B2GP-PLYP-D3(BJ)//ωB97X-D3(BJ) run on gas-phase dissociative ionization e⁻ + TiMe3 → TiMe2 + CH3⁺ + 2 e⁻ (remark: not checked against measurements) finished: thermodynamic energy threshold E_thr at 0 K = 12.47 eV
B2GP-PLYP-D3(BJ)//ωB97X-D3(BJ) run on CHF2⁻ formation by electron attachment to gas-phase CHF2I with loss of a neutral iodine atom (remark: not checked against measurements) finished: thermodynamic energy threshold E_thr at 0 K = 1.53 eV
PBE0-D3(BJ)//ωB97X-D3(BJ) run on gas-phase dissociative ionization e⁻ + AlCl2(SMe) → AlCl2⁺ + SMe + 2 e⁻ (remark: not checked against measurements) finished: thermodynamic energy threshold E_thr at 0 K = 11.59 eV
PBE0-D3(BJ)//ωB97X-D3(BJ) run on appearance of Br⁺ from gaseous NBr3 under electron impact (co-products: NBr2 + 2 e⁻) (remark: not checked against measurements) finished: thermodynamic energy threshold E_thr at 0 K = 12.83 eV
B2GP-PLYP-D3(BJ)//ωB97X-D3(BJ) run on appearance of O⁺ from gaseous VO(NH2)3 under electron impact (co-products: V(NH2)3 + 2 e⁻) (remark: not checked against measurements) finished: thermodynamic energy threshold E_thr at 0 K = 20.69 eV
ωB97M-V//ωB97X-D3(BJ) run on loss of a neutral La atom on electron ionization of gaseous La(SH) to leave SH⁺ and 2 free electrons (remark: not checked against measurements; spin-contaminated; an atom's spin-orbit lowering may be too small) finished: thermodynamic energy threshold E_thr at 0 K = 14.18 eV
ωB97M-V//ωB97X-D3(BJ) run on dissociative electron attachment to gas-phase SiF3(OAc) producing SiF3⁻ and OAc (remark: not checked against measurements) finished: thermodynamic energy threshold E_thr at 0 K = 2.94 eV
B2GP-PLYP-D3(BJ)//ωB97X-D3(BJ) run on gas-phase dissociative ionization e⁻ + Ti(NMe2)2(OH) → Ti(NMe2)2 + OH⁺ + 2 e⁻ (remark: not checked against measurements) finished: thermodynamic energy threshold E_thr at 0 K = 18.24 eV
CCSD(T)//ωB97X-D3(BJ) run on gas-phase dissociative ionization e⁻ + InMe2(SMe) → InMe(SMe) + CH3⁺ + 2 e⁻ (remark: not checked against measurements) finished: thermodynamic energy threshold E_thr at 0 K = 12.49 eV
B2GP-PLYP-D3(BJ)//ωB97X-D3(BJ) run on gas-phase dissociative electron attachment e⁻ + AlMe(OAc) → Al(OAc) + CH3⁻ (remark: not checked against measurements) finished: thermodynamic energy threshold E_thr at 0 K = 1.90 eV
CCSD(T)//ωB97X-D3(BJ) run on electron-impact ion-pair formation from gas-phase PH2Cl giving PH2⁺ and Cl⁻ (remark: not checked against measurements) finished: thermodynamic energy threshold E_thr at 0 K = 9.51 eV
r2SCAN-D4//ωB97X-D3(BJ) run on the gas-phase ion-pair formation e⁻ + C2H5F → C2H5⁺ + F⁻ + e⁻, parent molecule: fluoroethane (remark: not checked against measurements) finished: thermodynamic energy threshold E_thr at 0 K = 9.63 eV
PBE0-D3(BJ)//ωB97X-D3(BJ) run on gas-phase dissociative ionization e⁻ + Rh(C5Me5)(CO)2 → Rh(CO)2⁺ + C5Me5 + 2 e⁻ (remark: not checked against measurements; a ground state's spin is unsure) finished: thermodynamic energy threshold E_thr at 0 K = 11.45 eV
ωB97M-V//ωB97X-D3(BJ) run on dissociative electron ionisation of an isolated In(O2CH)3 molecule into In(O2CH)2⁺, neutral O2CH and 2 outgoing electrons (remark: not checked against measurements) finished: thermodynamic energy threshold E_thr at 0 K = 11.66 eV
B2GP-PLYP-D3(BJ)//ωB97X-D3(BJ) run on gas-phase dissociative electron attachment e⁻ + TeCl(NMe2) → Te(NMe2) + Cl⁻ (remark: not checked against measurements) finished: thermodynamic energy threshold E_thr at 0 K = -0.83 eV
r2SCAN-D4//ωB97X-D3(BJ) run on electron-impact dissociative attachment of PH2 gas forming PH and H⁻ (remark: not checked against measurements) finished: thermodynamic energy threshold E_thr at 0 K = 2.57 eV